Calculated properties

| compound | symmetry | theory | largest atomic spin magnetic moment [μ_B] |
|---|---|---|---|
| O₄TiV | P2₁/m | PBEsol0 | 0.996 |